Zn on In's site with added H near the interface of amorphous Al2O3 on bixbyite In2O3(001), 3.9 Å into the bixbyite In2O3 from interface 1
functional: HSE06
remark: one site in one model; not checked against measurements
binding energy (positive if bound) relative to interstitial H 7.3 Å into the bixbyite In2O3 (Fermi level at the VBM of bixbyite In2O3): -0.05 eV
binding energy (positive if bound) relative to interstitial H 7.3 Å into the bixbyite In2O3 (Fermi level at mid-gap of bixbyite In2O3): 0.74 eV
binding energy (positive if bound) relative to interstitial H 7.3 Å into the bixbyite In2O3 (Fermi level at the CBM of bixbyite In2O3): 0.74 eV